DFT results

Pt3In8Ga in #221, nickel substitutional on platinum, 1 in 6
functional: r2SCAN+rVV10
substitution energy: 1.26 eV

Sc2Pd2Ga in #71
functional: HISS
calculated band gap Eg: 0.00 eV

L12 TaRh3 in Pm-3m, Mo substituting for Rh, 1 in 24
functional: DFT-r2SCAN
substitution energy: 1.25 eV

GaAlS3 in #36
functional: rVV10
frequency of the lowest Γ-point optical mode (negative values denote imaginary frequencies): 63.24 1/cm

Cd3HgS4 in #6
functional: DFT-PBEsol
cell volume per atom: 25.0 Å³/atom

Fe2CoNi in #160
functional: MACE-MPA-0 (machine-learned potential)
E_form: 0.05 eV per atom

In6GaBi2 (110) surface in #12, 9.3 Å film
functional: r2SCAN+D4+SOC
density of states within about 0.2 eV of the Fermi energy: 0.419 states/eV per atom

RhCo2Pt in #123, neutral rhodium vacancy defect, 32-atom cell, from the pure elements
functional: r2SCAN+rVV10
remark: doubtful: it includes the strain energy of another functional's geometry
formation energy: 1.95 eV

Ba2Pt5Au5 in #47, copper substitutional on gold (6-fold site), 1 in 10
functional: DFT-HSE06
remark: doubtful: it includes the strain energy of another functional's geometry
substitution energy: 0.06 eV

Ba8AuAg3 in #166, neutral barium vacancy defect (next to 3 Ag), 24-atom cell, from the pure elements
functional: PET-MAD-S 1.6 (machine-learned potential)
formation energy: 1.41 eV

potassium niobate in #38, germanium substitutional on niobium, 1 in 8
functional: DFT-r2SCAN
substitution energy: 7.08 eV

Co2HfSi2 in #139, antimony substitutional on silicon, 1 in 10
functional: rVV10
density of states within about 0.4 eV of the Fermi energy: 0.599 states/eV per atom